DFT results

According to DFT (PBE), a neutral Ba-on-Sr antisite in BaSrIn2O5 (Cc) (36-atom cell, from the pure elements) (remark: doubtful) has a defect formation enthalpy ΔH_f of 0.3 eV.

At the DFT (PBE) level, the V_Sb (q = 0) defect in Ga2AlInAs2BiSb (Pm) (32-atom cell, from the pure elements) (remark: doubtful: it includes the strain energy of another functional's geometry) shows a defect formation enthalpy ΔH_f of 1.4 eV.

At the DFT (PBEsol) level, a neutral Si vacancy (site 5 of 7) in GeSi7 (Pm) (32-atom cell, Ge-rich) shows a defect formation enthalpy ΔH_f of 3.4 eV.

At the DFT (r2SCAN) level, a neutral S vacancy in GeSb2STe3 (R3m) (28-atom cell, from the pure elements) (remark: doubtful: it includes the strain energy of another functional's geometry) shows a defect formation enthalpy ΔH_f of 1.2 eV.

At the DFT-LDA level, the C_i (q = 0) defect in Si3C (P3m1) (36-atom cell, Si-rich) (remark: doubtful: it includes the strain energy of another functional's geometry) shows a defect formation enthalpy ΔH_f of 1.3 eV.

At the DFT (PBE) level, a neutral Ta vacancy in TaW (Pm-3m) (32-atom cell, Ta-rich) (remark: doubtful) shows a defect formation enthalpy ΔH_f of 4.8 eV.

At the SevenNet-l3i5 (machine-learned potential) level, a neutral In interstitial in InAlN2 (Cm) (36-atom cell, from the pure elements) shows a defect formation enthalpy ΔH_f of 6.4 eV.

At the PBE+rVV10L level, the V_Cu (q = 0) defect in Cu2NF (P-4m2) (32-atom cell, from the pure elements) (remark: doubtful: it includes the strain energy of another functional's geometry) shows a defect formation enthalpy ΔH_f of 1.3 eV.